DFT results

LDA on r2SCAN+rVV10 geometries run on Zr replacing Al at the 180° (11-20) DW in wurtzite-phase AlN, armchair inversion domain wall, charge state q = +1, areal defect density 1/(107 Å²), flat-wall motion (remark: not checked against measurements) finished: domain-wall motion barrier without the defect, for the same wall area = 1.946 eV
r2SCAN+rVV10 run on O vacancy at the 180° domain wall on (010) in polar orthorhombic (Pca2₁) HfO2, with the tetragonal pattern reversed and the polar layers in register, which is locally Pbca, charge +2, defect at (0.25, 0.25, 0.25) of the non-polar parent's cell, 4-fold O site, one defect per 53 Å² of wall, wall moving with oxygen staying in its cation tetrahedron (remark: not checked against measurements) finished: domain-wall motion barrier without the defect, for the same wall area = 2.124 eV
r2SCAN+rVV10 run on a vacancy of Li at the 180° domain wall on (11-20) in R3c LiNbO3, the Y wall, charge -1, defect at (0.25, 0.25, 0.25) of the non-polar parent's rhombohedral cell, one defect per 82 Å² of wall (remark: not checked against measurements) finished: domain-wall motion barrier without the defect, for the same wall area = 0.212 eV
PBEsol on r2SCAN+rVV10 geometries run on Al on the Hf sublattice at the 180° domain boundary on (010) in polar orthorhombic HfO2 (Pca2_1, No. 29), with the tetragonal pattern reversed and the polar layers in register, which is locally Pbca, at -2% biaxial strain across the polar axis, charge -1, defect at (0, 0, 0) of the non-polar parent's cell, one defect per 52 Å² of wall, wall moving with oxygen crossing the cation plane (remark: not checked against measurements) finished: domain-wall motion barrier without the defect, for the same wall area = 0.724 eV
r2SCAN+rVV10 run on Ge replacing Ga at the 180° (10-10) DW in wurtzite-phase GaN, zigzag IDB* wall, defect charge q = +1, A_wall = 99 Å² per defect, flat-wall switching path (remark: not checked against measurements) finished: domain-wall motion barrier without the defect, for the same wall area = 3.439 eV
r2SCAN+rVV10 run on proton bound to O at the 180° domain wall on (11-20) in R3c LiTaO3, Y domain wall, defect in charge state +1 at fractional (0.25, 0.625, 0.875) of the non-polar rhombohedral parent cell, 81 Å² of wall area per defect (remark: not checked against measurements) finished: domain-wall motion barrier without the defect, for the same wall area = 0.130 eV
PBEsol on r2SCAN+rVV10 geometries run on C replacing N at the 180° (11-20) DW in wurtzite-phase AlN, armchair inversion domain wall, charge state q = -1, areal defect density 1/(107 Å²), flat-wall motion (remark: not checked against measurements) finished: domain-wall motion barrier without the defect, for the same wall area = 1.873 eV
PBEsol on r2SCAN+rVV10 geometries run on Mg replacing Ga at the 180° (10-10) DW in wurtzite-phase GaN, zigzag IDB* wall, defect charge q = -1, A_wall = 99 Å² per defect, flat-wall switching path (remark: not checked against measurements) finished: domain-wall motion barrier without the defect, for the same wall area = 3.305 eV
r2SCAN+rVV10 run on Hf replacing Al at the 180° (21-30) DW in wurtzite-phase AlN, an IDB* broken by a kink at every 2.5 cells, which steps forward by shifting these kinks along, carrying one defect of charge +1 on every 123 Å² of wall (remark: not checked against measurements) finished: domain-wall motion barrier without the defect, for the same wall area = 1.518 eV
PBEsol on r2SCAN+rVV10 geometries run on Sm on the Hf sublattice at the 180° domain boundary on (010) in polar orthorhombic Hf0.5Zr0.5O2 (Pca2_1, No. 29), wall: locally Pbca with tetragonal pattern reversed and polar layers in register, cation order: alternating planes along c, charge: -1, defect position: (0, 0, 0) in nonpolar parent cell, wall area per defect: 53 Å², wall motion: O crosses cation plane (remark: not checked against measurements) finished: domain-wall motion barrier without the defect, for the same wall area = 0.729 eV
LDA on r2SCAN+rVV10 geometries run on Y-for-Hf substitution at a (011)-plane 90° domain wall with head-to-tail polarization in the Pca2_1 phase of HfO2, twinning operation (a,c,b) with b and c exchanged, wall area per defect 74 Å², defect charge state -1, at (x, y, z) = (0.5, 0.5, 0) in the nonpolar parent cell, oxygen not exiting its cation tetrahedron during wall migration (remark: not checked against measurements) finished: domain-wall motion barrier without the defect, for the same wall area = 0.088 eV
PBEsol on r2SCAN+rVV10 geometries run on substitutional F on the O site at the 180° (11-20) domain wall of LiNbO3 (R3c), Y domain wall, defect in charge state +1 at fractional (0.25, 0.625, 0.875) of the non-polar rhombohedral parent cell, 82 Å² of wall area per defect (remark: not checked against measurements) finished: domain-wall motion barrier without the defect, for the same wall area = 0.172 eV